Simulation summary

Q: What does r²SCAN give for rubidium strontium ruthenium oxide (RbSrRu2O8) (space group C2/m, #12)?
A: The density of states at the Fermi level is 0.44 per eV per atom.

Task: estimate the r²SCAN result for intermetallic La3MgZn2 (space group P4/mmm, #123).
Answer: density of states at the Fermi level 0.95 per eV per atom

Task: estimate the r²SCAN result for intermetallic Ba3Zn2Ga2 (space group C2/m, #12).
Answer: density of states at the Fermi level 0.78 per eV per atom

Q: What does r²SCAN give for scandium magnesium gold silicide (ScMgAu2Si2) (space group P-6m2, #187)?
A: The density of states at the Fermi level is 0.30 per eV per atom.